Task: estimate the LDA result for a neutral vacancy on the Te sublattice (V(Te)) (site 2 of 5) in Mg₂Cd₄SeTe₅ [Pmm2] (24-atom supercell, referenced to the pure elements) (remark: doubtful: it includes the strain energy of another functional's geometry).
Answer: ΔEf 3.13 eV

Task: estimate the mBEEF result for a Sn atom occupying a Mg lattice site (Sn(Mg)) in CaMgCu [P2₁/c] (1 of 8 replaced) (remark: doubtful: it includes the strain energy of another functional's geometry).
Answer: energy of substitution -1.05 eV

Task: estimate the r²SCAN+D3(BJ) result for the YAlN₂ (010) surface [Pna2₁] (10.5 Å thin film).
Answer: ionisation energy 4.04 eV

Q: What does PBEsol give for the Ta₂MoO₆ (001) surface [P4₂/mnm] (17.0 Å thin film)?
A: The specific surface energy is 2.34 J/m^2.

Q: What does optPBE-vdW give for neutral Al on the Cu site (Al(Cu)) in HfTiCo₂Cu₂Al₂ [P4̄m2] (32-atom supercell, referenced to the pure elements) (remark: doubtful: it includes the strain energy of another functional's geometry)?
A: The ΔEf is 0.01 eV.

Task: estimate the PET-OMat-S+D3(BJ) (machine-learned potential) result for a sheet of Zr2S3Se [C2/m] (1 layer).
Answer: E_f -1.49 eV/atom

Task: estimate the LDA result for the Rh₃Ni (111) surface [Pm3̄m] (6.4 Å thin film).
Answer: net spin moment 0.36 μB/atom

Task: estimate the HSE12s result for Li2PtBr6 [P-31m].
Answer: effective mass of electrons 1.76 mₑ

Q: What does HSE06 give for the ordered Ba₀.₅Ca₀.₅ (100) surface [P4/nmm] (7.0 Å thin film) (remark: doubtful: it includes the strain energy of another functional's geometry)?
A: The specific surface energy is 0.38 J/m^2.

Task: estimate the MACE-MPA-0 (machine-learned potential) result for the Au₅CuBi₄ (110) surface [I4] (6.1 Å thin film).
Answer: specific surface energy 0.34 J/m^2

Task: estimate the r²SCAN+rVV10 result for W₄Ir₄MnCo₇ [Cm] (large pair separation).
Answer: density of electronic states g(E) within roughly 0.4 eV on either side of the Fermi level 0.592 states/eV per atom, spin polarization near EF -3.33 %, total spin magnetic moment of the cell 18.08 μB and maximum local spin moment 3.185 μB

Task: estimate the HSE06 result for the (11-20) surface of Hf2ZrNbN4 [P-6m2] (4.6 Å film).
Answer: calculated bandgap 0.00 eV